{"compound": "SiSe2", "space_group": "P21/c, monoclinic", "method": "MACE-MPA-0+D3(BJ) (machine-learned potential)", "highest zone-centre vibration of the computed cell [cm⁻¹]": 417.2}
{"compound": "AuPd3In2", "space_group": "Amm2", "method": "N12", "calculated band gap [eV]": 0.00}
{"compound": "MnAg2", "space_group": "P4/nmm, tetragonal", "method": "r2SCAN meta-GGA", "remark": "not the ground state", "volume [Å³/atom]": 16.6}
{"compound": "WMoGeSi3", "space_group": "Amm2, orthorhombic", "method": "DFT (PBEsol)", "phonon-limited resistivity at 300 K [μΩ cm]": 15.0}
{"compound": "DyCuP2", "space_group": "I-4m2", "method": "r2SCAN meta-GGA", "density of states within about 0.2 eV of the Fermi level [states/eV per atom]": 0.536, "mean Fermi velocity [10⁵ m/s]": 2.193, "spin polarisation near the Fermi level [%]": -62.22, "largest spin moment on one atom [μB]": 4.609}
{"compound": "ordered In0.25Ga0.75As", "space_group": "Amm2, orthorhombic", "method": "optB88-vdW", "remark": "doubtful: it includes the strain energy of another functional's geometry", "formation energy [eV/atom]": -0.27}
{"compound": "Mn2Ni3Cu", "space_group": "P4/mmm, tetragonal", "system": "at the lattice parameters of Mn2Pd3Cu", "method": "PBEsol+SOC", "net magnetic moment [μB/atom]": 0.00}
{"compound": "TaS2", "space_group": "R-3m, rhombohedral", "system": "applied [11-20]–[1-100] shear of +6.75%", "method": "rVV10", "density of states within about 0.2 eV of the Fermi level [states/eV per atom]": 0.534, "mean Fermi velocity [10⁵ m/s]": 5.098, "energy relative to the unstrained cell [meV/atom]": 16.43, "shear stress [GPa]": 3.901}
{"compound": "SnGeO4", "space_group": "Pmmm", "method": "optB86b-vdW", "calculated smallest direct gap [eV]": 1.036}
{"compound": "LiTiNO", "space_group": "P-6m2, hexagonal", "method": "SCAN", "remark": "doubtful", "mean electron effective mass [m_e]": 0.71}
{"compound": "GeZr2S3Se3", "space_group": "P3m1", "method": "rVV10", "volume [Å³/atom]": 23.6}
{"compound": "chalcopyrite ZnSiN2", "system": "biaxially strained by -1.2% in the (001) plane", "method": "DD-RSH-CAM", "calculated smallest direct gap [eV]": 5.665}
{"compound": "Ta2HfSi3C6", "space_group": "P3m1, trigonal", "method": "MACE-MPA-0 (machine-learned potential)", "shear modulus (Hill average) [GPa]": 54.72, "Young's modulus (Hill average) [GPa]": 148.3, "elastic constant C11 [GPa]": 274.2, "elastic constant C12 [GPa]": 115.6, "elastic constant C13 [GPa]": 112.9, "elastic constant C33 [GPa]": 309.6}
{"compound": "InAl5As3Sb3", "space_group": "P3m1", "system": "-0.5% biaxial strain in the (11-20) plane", "method": "r2SCAN meta-GGA", "volume [Å³/atom]": 26.8}
{"compound": "ordered Mg0.5Cd0.5S", "space_group": "P3m1, trigonal", "system": "-3% uniaxial deformation along [1-100], cell otherwise fixed", "method": "optB86b-vdW", "calculated smallest direct gap [eV]": 1.912}
{"compound": "KLiSnS2", "space_group": "C2/m, monoclinic", "system": "at 1 gigapascals", "method": "MN15-L", "calculated band gap [eV]": 1.99}
{"compound": "Os3RuSe8", "space_group": "R-3, rhombohedral", "method": "PET-OMAD-S (machine-learned potential)", "transverse speed of sound in a polycrystal [km/s]": 3.095, "elastic Debye temperature [K]": 394.4}
{"compound": "Gd4O4SeS", "space_group": "C2/m, monoclinic", "method": "DFT (PBEsol)", "Poisson's ratio (Hill average)": 0.274, "longitudinal speed of sound in a polycrystal [km/s]": 5.075, "transverse speed of sound in a polycrystal [km/s]": 2.831, "elastic Debye temperature [K]": 364.4}
{"compound": "GaAl3BSb5", "space_group": "R3m, rhombohedral", "method": "DFT (PBEsol)", "remark": "without LO-TO splitting", "highest zone-center phonon frequency [cm-1]": 549}
{"compound": "TiZn2Si", "space_group": "P4/mmm", "system": "-1% biaxial strain in the (001) plane", "method": "HSE06 hybrid DFT", "volume [Å³/atom]": 14.0}
{"compound": "BaSrCu2Sb2", "space_group": "Imm2, orthorhombic", "method": "optB86b-vdW", "remark": "doubtful: it includes the strain energy of another functional's geometry", "formation energy [eV/atom]": -0.73}
{"compound": "MnBeGeSiAs4", "space_group": "I-4, tetragonal", "method": "PBEsol+SOC", "density of states within about 0.4 eV of the Fermi level [states/eV per atom]": 0.165, "largest spin moment on one atom [μB]": 3.991, "largest orbital moment on one atom, in size [μB]": 0.011}
{"compound": "BaSrZnMoO6", "space_group": "F-43m, cubic", "method": "LDA+U", "lowest optical phonon at the zone centre (negative if imaginary) [cm⁻¹]": -103.3, "mean electronic relative permittivity": 5.197, "long-wavelength refractive index (mean over directions)": 2.280, "birefringence (extraordinary less ordinary index)": 0.000}
{"compound": "Sn2GeSTe2", "space_group": "Cm, monoclinic", "method": "HSE06 hybrid DFT", "calculated band gap [eV]": 0.33}
{"compound": "Mo3Bi", "space_group": "Pm-3n, cubic", "method": "DFT (PBEsol)", "shear modulus (Hill average) [GPa]": 77.59, "Young's modulus (Hill average) [GPa]": 207.8, "elastic constant C11 [GPa]": 344.1, "elastic constant C12 [GPa]": 151.2, "elastic constant C44 [GPa]": 67.07, "Poisson's ratio (Hill average)": 0.339}
{"compound": "BaCu2Si2N", "space_group": "Fmmm, orthorhombic", "method": "DFT-LDA", "density of states within about 0.4 eV of the Fermi level [states/eV per atom]": 0.322}
{"compound": "Pb3Hg2SeTe4", "space_group": "R-3m, rhombohedral", "method": "TM", "calculated band gap [eV]": 0.00}
{"compound": "Sr2CdSb2", "space_group": "Cmc21, orthorhombic", "system": "uniaxial [001] strain of +1%", "method": "revM11", "calculated band gap [eV]": 5.10}
{"compound": "ZnMoN2", "space_group": "P63/mmc", "method": "SevenNet-0 (machine-learned potential)", "lowest optical phonon at the zone centre (negative if imaginary) [cm⁻¹]": 88.59}
{"compound": "MgScNO", "space_group": "P4/mmm, tetragonal", "system": "at 2.5 gigapascals", "method": "PET-OMAD-S (machine-learned potential)", "volume [Å³/atom]": 10.3}
{"compound": "Mg2Sc2MoWO8", "space_group": "C2/m", "system": "-0.75% uniaxial strain along [010]", "method": "HSE06 hybrid DFT", "remark": "not the ground state; without LO-TO splitting", "highest zone-center phonon frequency [cm-1]": 660}
{"compound": "MoN2", "space_group": "Fd-3m", "method": "DFT (PBEsol)", "remark": "without LO-TO splitting", "highest zone-center phonon frequency [cm-1]": 1168}